Mg4SiGe (R-3m), (11-20) surface, 9.0 Å film by MS2 -> CBM depth below vacuum 3.2 eV
(112̄0) ordered In₀.₅Al₀.₅P surface (R3m, rhombohedral), t_film = 9.9 Å by DFT (PBE) -> CBM depth below vacuum 4.2 eV
PbSe (Cmcm, orthorhombic), two-dimensional crystal, 3-layer slab by DFT-LDA -> CBM depth below vacuum 3.9 eV [expt.: PbSe (Fm-3m): electron affinity = 4.2 eV]
(112̄0) ordered In₀.₂₅Ga₀.₂₅Al₀.₅P surface (P3m1, trigonal), t_film = 7.8 Å by DFT (PBE) -> CBM depth below vacuum 3.6 eV
(112̄0) ordered In₀.₅Ga₀.₅As₀.₅Sb₀.₅ surface (R3m, rhombohedral), t_film = 6.6 Å by DFT (PBEsol) -> CBM depth below vacuum 4.4 eV
SnPtS₄, two-dimensional crystal by DFT-LDA -> CBM depth below vacuum 5.1 eV
TiSiO4 (Cmmm), (100) surface, 6.2 Å film by DFT (PBEsol) -> CBM depth below vacuum 4.6 eV
(101̄0) Li₂SnF₆ surface (P3̄1m, trigonal), t_film = 8.7 Å by r²SCAN+D3(BJ) -> CBM depth below vacuum 2.8 eV
(001) ordered Ge₀.₅Si₀.₅O₂ surface (P2₁/c, monoclinic), t_film = 9.4 Å by DFT (PBEsol) -> CBM depth below vacuum 4.6 eV
SnPtSe₄ (P2/c, monoclinic), two-dimensional crystal, 1-layer by hybrid DFT (HSE06) -> CBM depth below vacuum 4.4 eV
(110) alpha-Sn surface, 11.8 Å thick hydrogen-passivated film by DFT-LDA -> CBM depth below vacuum 4.2 eV
BiSbTe₃ (P2/m, monoclinic), two-dimensional crystal, 2-layer slab by r²SCAN+D4 -> CBM depth below vacuum 4.3 eV